{"formula": "diffusion of the pair of substitutional Sn and a vacancy on Ni sites along the Σ5 (310)[001] symmetric tilt grain boundary in CsCl-type NiAl", "xc": "r²SCAN", "remark": "not checked against measurements", "segregation energy relative to the same defect in bulk NiAl (negative = favourable) [eV]": -2.87}